Calculated properties

[ωB97M-V/SMD//B3LYP-D4 with 12 explicit outer waters] aqueous [Ru(NH3)6]²⁺ ion, octahedral, S = 0: total intrinsic atomic orbital (IAO) charge on the outer waters = 0.14 e
[ωB97M-V/SMD//B3LYP-D4 with 12 explicit outer waters] aqueous [WO3(H2SiO4)(H2O)]²⁻, octahedral, singlet, ligand bound by 2 O, protonated at O ×2; ligand, in any protonation state: silicate: total intrinsic atomic orbital (IAO) charge on the outer waters = -0.53 e
[ωB97M-V/SMD//B3LYP-D4 with 12 explicit outer waters] uncharged aqueous species [Zn(C6H4O2)(H2O)4], octahedral, singlet, ligand bound by 2 phenolic O; ligand, in any protonation state: catecholate: total intrinsic atomic orbital (IAO) charge on the outer waters = -0.04 e
[ωB97M-V/SMD//B3LYP-D4 with 12 explicit outer waters] [WO2(C2H3O2)2(OH)2]2- (solvent: water), octahedral, singlet, ligand bound by 2 carboxyl O; ligand, in any protonation state: acetate: total intrinsic atomic orbital (IAO) charge on the outer waters = -0.56 e
[ωB97M-V/SMD//B3LYP-D4 with 12 explicit outer waters] aqueous [Zn(NH2OH)(OH)(H2O)4]⁺, octahedral, singlet, ligand bound by 1 amine N, protonated at O on N; ligand, in any protonation state: hydroxylamine: total intrinsic atomic orbital (IAO) charge on the outer waters = 0.21 e
[ωB97M-V/SMD//B3LYP-D4 with 12 explicit outer waters] aqueous [Y(H2PO4)(H2O)7]²⁺ ion, square antiprismatic, singlet, ligand bound by 1 phosphoryl O, protonated at phosphoryl O ×2; ligand, in any protonation state: phosphate: total intrinsic atomic orbital (IAO) charge on the outer waters = 0.69 e
[ωB97M-V/SMD//B3LYP-D4 with 12 explicit outer waters] aqueous [Ru(NH3)6]³⁺, octahedral, doublet: total intrinsic atomic orbital (IAO) charge on the outer waters = 0.37 e
[ωB97M-V/SMD//B3LYP-D4 with 12 explicit outer waters] uncharged aqueous species [Cu(HPO4)(H2O)4], square pyramidal, doublet, ligand bound by 1 phosphoryl O, protonated at phosphoryl O; ligand, in any protonation state: phosphate: total intrinsic atomic orbital (IAO) charge on the outer waters = 0.09 e
[ωB97M-V/SMD//B3LYP-D4 with 12 explicit outer waters] aqueous [CrO2F4]²⁻, octahedral, singlet: total intrinsic atomic orbital (IAO) charge on the outer waters = -0.42 e
[ωB97M-V/SMD//B3LYP-D4 with 12 explicit outer waters] GaCl3(OH)⁻ (aq), tetrahedral coordination, spin singlet: total intrinsic atomic orbital (IAO) charge on the outer waters = -0.18 e
[ωB97M-V/SMD//B3LYP-D4 with 12 explicit outer waters] aqueous [Fe(NO3)(H2O)5]²⁺ ion, pentagonal bipyramidal, sextet, ligand bound by 2 O; ligand, in any protonation state: nitrate: total intrinsic atomic orbital (IAO) charge on the outer waters = 0.87 e
[ωB97M-V/SMD//B3LYP-D4 with 12 explicit outer waters] [Ni(C6H5O)(H2O)5]⁺ in aqueous solution, octahedral, triplet, ligand bound by 1 phenolic O; ligand, in any protonation state: phenolate: total intrinsic atomic orbital (IAO) charge on the outer waters = 0.22 e
[ωB97M-V/SMD//B3LYP-D4 with 12 explicit outer waters] [Cu(H3SiO4)(H2O)5]⁺ in aqueous solution, octahedral, doublet, ligand bound by 1 O, protonated at O ×3; ligand, in any protonation state: silicate: total intrinsic atomic orbital (IAO) charge on the outer waters = 0.38 e
[ωB97M-V/SMD//B3LYP-D4 with 12 explicit outer waters] aqueous [Ni(C10H8N2)(H2O)4]²⁺, octahedral, triplet, ligand bound by 2 ring N; ligand, in any protonation state: 2,2′-bipyridine: total intrinsic atomic orbital (IAO) charge on the outer waters = 0.37 e
[ωB97M-V/SMD//B3LYP-D4 with 12 explicit outer waters] MoCl2(OH)2(H2O)2⁻ (aq), octahedral, S = 3/2: total intrinsic atomic orbital (IAO) charge on the outer waters = -0.17 e
[ωB97M-V/SMD//B3LYP-D4 with 12 explicit outer waters] aqueous [MoO3(C2H3NO2)]²⁻, trigonal bipyramidal, singlet, ligand bound by 1 O on N and 1 carbonyl O; ligand, in any protonation state: acetohydroxamate: total intrinsic atomic orbital (IAO) charge on the outer waters = -0.53 e
[ωB97M-V/SMD//B3LYP-D4 with 12 explicit outer waters] [Cr(HO2)2(H2O)4]⁺ in aqueous solution, octahedral, quartet, ligand bound by 2 O, protonated at O ×2; ligand, in any protonation state: peroxide: total intrinsic atomic orbital (IAO) charge on the outer waters = 0.39 e
[ωB97M-V/SMD//B3LYP-D4 with 12 explicit outer waters] aqueous [SnCl3]⁻, trigonal pyramidal, singlet: total intrinsic atomic orbital (IAO) charge on the outer waters = -0.24 e
[ωB97M-V/SMD//B3LYP-D4 with 12 explicit outer waters] uncharged aqueous species [TeCl2(OH)2(H2O)], square pyramidal, singlet: total intrinsic atomic orbital (IAO) charge on the outer waters = 0.14 e
[ωB97M-V/SMD//B3LYP-D4 with 12 explicit outer waters] aqueous [Pt(C2H3N3)(OH)(H2O)2]⁺, square planar, singlet, ligand bound by 1 ring N, protonated at ring N; ligand, in any protonation state: 1,2,4-triazole: total intrinsic atomic orbital (IAO) charge on the outer waters = 0.23 e
[ωB97M-V/SMD//B3LYP-D4 with 12 explicit outer waters] aqueous [Al(NO2)(H2O)5]²⁺ ion, octahedral, singlet, ligand bound by 1 O; ligand, in any protonation state: nitrite: total intrinsic atomic orbital (IAO) charge on the outer waters = 0.77 e
[ωB97M-V/SMD//B3LYP-D4 with 12 explicit outer waters] aqueous [Ni(C3H5NO2S)(H2O)3], octahedral, triplet, ligand bound by 1 amine N, 1 carboxyl O and 1 thiol S; ligand, in any protonation state: L-cysteinate: total intrinsic atomic orbital (IAO) charge on the outer waters = -0.04 e
[ωB97M-V/SMD//B3LYP-D4 with 12 explicit outer waters] aqueous [Au(C6H5N3)(OH)(H2O)2]²⁺ ion, square planar, singlet, ligand bound by 1 ring N, protonated at ring N; ligand, in any protonation state: benzotriazole: total intrinsic atomic orbital (IAO) charge on the outer waters = 0.60 e
[ωB97M-V/SMD//B3LYP-D4 with 12 explicit outer waters] Cu(SO3)(H2O)2⁻ (aq), trigonal planar, singlet, ligand bound by 1 S; ligand, in any protonation state: sulfite: total intrinsic atomic orbital (IAO) charge on the outer waters = -0.32 e